DFT results

[rev-vdW-DF2] SSe3Te2Zr3 (No. 8): atomic volume = 26.5 Å³ per atom
[r2SCAN] Br6CdCsSc (No. 149), neutral Br vacancy defect, 27 atoms per supercell: total magnetization of the cell = 1 μ_B, largest on-site spin moment = 0.308 μ_B
[PBEsol] AlCCrTa (No. 187), (11-20) facet, film 6.0 angstroms in thickness: net magnetic moment μ = 0.26 μ_B/atom
[r2SCAN] CoIrLa6Pt2 (No. 146), neutral interstitial Pt, 30 atoms per supercell: average DOS within approximately ±0.4 eV of the Fermi level = 0.742 states/eV per atom
[HSEsol] IrMo, thin film exposing the (110) face, approximately 10 Å thick, {100} in cubic notation, with cobalt replacing the outermost iridium: average DOS within approximately ±0.2 eV of the Fermi level = 0.562 states/eV per atom, spin polarization near E_F = -13.19 %
[PBEsol] AgInNi4 (No. 216), Ni-site Co, site fraction 1/16: cell parameter a = 6.758 angstrom, ⟨d⟩ from the doped site to its 6 NNs = 2.368 angstrom
[HSE06+D3(BJ)] LuScS2Br2 (Pmm2): calculated band gap E_g = 3.22 eV
[rVV10] NbSn3S8 (P2/m), sheet, 1 layer: heat of formation = -0.54 eV atom⁻¹
[MGGAC] Ca9Te2SeC9 (P-62m): calculated band gap E_g = 1.50 eV
[SCAN+rVV10] AuAg4Zn4 (I4/mmm) (remark: doubtful: it includes the strain energy of another functional's geometry): heat of formation = -0.07 eV atom⁻¹
[MS-PBEl] HfMn4Ga (F-43m) (remark: doubtful: the result may owe much to the strain of another method's geometry): average DOS within approximately ±0.4 eV of the Fermi level = 1.186 states/eV per atom, spin polarization near E_F = 26.97 %, largest on-site spin moment = 0.987 μ_B
[HISS] CdPb3SeTe3 (No. 38): calculated direct band gap = 1.248 eV, direction-averaged hole mass m_h (harmonic mean) = 0.139 m0
[SOGGA] AgCaFTe (No. 129) (remark: doubtful): direction-averaged hole mass m_h (harmonic mean) = 0.397 m0
[SG4] AlPd6Sn2 (No. 189), (10-10) facet, film 18.2 angstroms in thickness (remark: doubtful: it includes the strain energy of another functional's geometry): surface energy σ = 1.45 J/m2
[r2SCAN] HfNb2Si2 (No. 127), (100) facet, film 10.2 angstroms in thickness: E_vac − E_F = 4.11 eV
[HSEsol] VSn2 (I4/mcm), (101) surface, 4.1 Å film: calculated band gap E_g = 0.00 eV